Simulation summary

GaAlAsBi [R3m], Zn_Ga, 1 out of 7 / PBEsol / substitutional energy 0.1 eV
AlPbS2F [P4/mmm], O_F, dopant: O, 25% / PBE / theoretical maximum gap around the Fermi energy 0.621 eV / theoretical ε(lowest unoccupied) − ε(highest occupied) 0.000 eV